| Formula | Symmetry | Method | Result |
|---|---|---|---|
| tetragonal Sr8In | I4/mmm | r2SCAN | interband ε2 at 0.5 eV 73; interband ε2 at 0.75 eV 44; interband ε2 at 1 eV 22; interband ε2 at 1.25 eV 16; interband ε2 at 1.5 eV 14; interband ε2 at 2 eV 7.7 |
| monoclinic Mg2In2Sn | C2/c | r2SCAN | In 5s partial density of states at the Fermi level per eV per In atom 0.11; In 5p partial density of states at the Fermi level per eV per In atom 0.47; Sn 5s partial density of states at the Fermi level per eV per Sn atom 0.079; Sn 5p partial density of states at the Fermi level per eV per Sn atom 0.36 |